{"formula": "rhombohedral Al4IrYGe2", "sg": "R-3m, No. 166", "xc": "DFT-r2SCAN", "bulk resistivity times mean free path along the axis where the product is largest [×10⁻¹⁶ Ω m²]": 48.5}
{"formula": "tetragonal AlCu3La2Ge4", "sg": "P-4m2, No. 115", "xc": "DFT-r2SCAN", "bulk resistivity times mean free path along the axis where the product is largest [×10⁻¹⁶ Ω m²]": 104}
{"formula": "monoclinic Zn9PdMn2", "sg": "C2/m, No. 12", "xc": "DFT-r2SCAN", "bulk resistivity times mean free path along the axis where the product is largest [×10⁻¹⁶ Ω m²]": 21.7}
{"formula": "monoclinic Al2Ni8Si", "sg": "C2/m, No. 12", "xc": "DFT-r2SCAN", "bulk resistivity times mean free path along the axis where the product is largest [×10⁻¹⁶ Ω m²]": 11.2}
{"formula": "V5W11", "sg": "P4/mmm", "xc": "DFT-r2SCAN", "bulk resistivity times mean free path along the axis where the product is largest [×10⁻¹⁶ Ω m²]": 9.41}
{"formula": "Ca2ScHfAs4", "sg": "P2/m", "xc": "DFT-r2SCAN", "bulk resistivity times mean free path along the axis where the product is largest [×10⁻¹⁶ Ω m²]": 54.5}
{"formula": "hexagonal Zn3Pt2Hf", "sg": "P6/mmm, No. 191", "xc": "DFT-r2SCAN", "bulk resistivity times mean free path along the axis where the product is largest [×10⁻¹⁶ Ω m²]": 17.0}
{"formula": "tetragonal GaInCu", "sg": "P4/nmm, No. 129", "xc": "DFT-r2SCAN", "bulk resistivity times mean free path along the axis where the product is largest [×10⁻¹⁶ Ω m²]": 10.0}
{"formula": "LaPt6Ge3Si", "sg": "P-6m2", "xc": "DFT-r2SCAN", "bulk resistivity times mean free path along the axis where the product is largest [×10⁻¹⁶ Ω m²]": 49.9}
{"formula": "AuRhSe4", "sg": "C2/m", "xc": "DFT-r2SCAN", "bulk resistivity times mean free path along the axis where the product is largest [×10⁻¹⁶ Ω m²]": 382}
{"formula": "orthorhombic AuLa2Ca", "sg": "Cmcm, No. 63", "xc": "DFT-r2SCAN", "bulk resistivity times mean free path along the axis where the product is largest [×10⁻¹⁶ Ω m²]": 40.8}
{"formula": "tetragonal Cu2CaP2", "sg": "P4/nmm, No. 129", "xc": "DFT-r2SCAN", "bulk resistivity times mean free path along the axis where the product is largest [×10⁻¹⁶ Ω m²]": 55.7}
{"formula": "tetragonal In4IrMg", "sg": "I4/mcm, No. 140", "xc": "DFT-r2SCAN", "bulk resistivity times mean free path along the axis where the product is largest [×10⁻¹⁶ Ω m²]": 21.1}
{"formula": "Y3Mg3PtAu2", "sg": "P-62m", "xc": "DFT-r2SCAN", "bulk resistivity times mean free path along the axis where the product is largest [×10⁻¹⁶ Ω m²]": 22.3}
{"formula": "Ca2IrO4", "sg": "P-62m", "xc": "DFT-r2SCAN", "bulk resistivity times mean free path along the axis where the product is largest [×10⁻¹⁶ Ω m²]": 632, "degree of spin polarization of the current [%]": -79}
{"formula": "Sr2CaCu9", "sg": "R-3m", "xc": "DFT-r2SCAN", "bulk resistivity times mean free path along the axis where the product is largest [×10⁻¹⁶ Ω m²]": 17.3}
{"formula": "tetragonal Mn4UP2", "sg": "P4_2/mnm, No. 136", "xc": "DFT-r2SCAN", "bulk resistivity times mean free path along the axis where the product is largest [×10⁻¹⁶ Ω m²]": 28.0}
{"formula": "orthorhombic Al9La3Ge2", "sg": "Immm, No. 71", "xc": "DFT-r2SCAN", "bulk resistivity times mean free path along the axis where the product is largest [×10⁻¹⁶ Ω m²]": 24.5}
{"formula": "orthorhombic Ir6NiCo5", "sg": "Immm, No. 71", "xc": "DFT-r2SCAN", "bulk resistivity times mean free path along the axis where the product is largest [×10⁻¹⁶ Ω m²]": 11.2}
{"formula": "tetragonal AuNi2Mo", "sg": "P4/mmm, No. 123", "xc": "DFT-r2SCAN", "bulk resistivity times mean free path along the axis where the product is largest [×10⁻¹⁶ Ω m²]": 10.2}
{"formula": "hexagonal Sn2Al3PdSc3", "sg": "P-62m, No. 189", "xc": "DFT-r2SCAN", "bulk resistivity times mean free path along the axis where the product is largest [×10⁻¹⁶ Ω m²]": 34.3}
{"formula": "tetragonal Pd2Ba3O7", "sg": "I4/mmm, No. 139", "xc": "DFT-r2SCAN", "bulk resistivity times mean free path along the axis where the product is largest [×10⁻¹⁶ Ω m²]": 910}
{"formula": "IrIn5", "sg": "I4/mcm", "xc": "DFT-r2SCAN", "bulk resistivity times mean free path along the axis where the product is largest [×10⁻¹⁶ Ω m²]": 26.6}
{"formula": "orthorhombic AlPd8Sb2", "sg": "Immm, No. 71", "xc": "DFT-r2SCAN", "bulk resistivity times mean free path along the axis where the product is largest [×10⁻¹⁶ Ω m²]": 22.6}